## ZrPd2 (Immm)
r²SCAN+rVV10 results
formation energy from the elements: -0.78 eV per atom

## MnPd3Ge2 (Pnma)
r²SCAN results
formation energy from the elements: -0.47 eV per atom

## nickel disilicide (NiSi2) (Fm-3m)
r²SCAN results
formation energy from the elements: -0.35 eV per atom
experiment: formation enthalpy = -87 kJ/mol

## RbW2O6 (R3m), no spin
r²SCAN results
formation energy from the elements: -2.31 eV per atom